1T-PtS2 monolayer, free-standing, with adjacent upper-face and lower-face S vacancies at minimum separation and one In atom was studied in rev-vdW-DF2 on r2SCAN+rVV10 geometries (remark: the same calculation in r2SCAN+rVV10 missed its lab check; the empty opening is metastable), where its E_ads at the most favorable site, referenced to the isolated atom, positive for binding equals 2.94 eV, its E_TS − E_free atom for penetration through the sheet equals -1.22 eV, its ΔE at the most stable site, relative to an adatom on the defect-free sheet equals -1.35 eV and its energy at the through-sheet saddle point with respect to an adatom on the defect-free sheet equals 0.37 eV.